DFT results

yttrium amide (space group P6_3/m)
functional: r2SCAN+D3
density: 2.02 g/cm³
energy above competing phases: 24 meV/atom

Na2PtAs2 (space group Cmcm)
functional: r2SCAN+rVV10
density: 5.92 g/cm³
cohesive energy: 3.40 eV/atom
states at Fermi level: 0.251 per eV per atom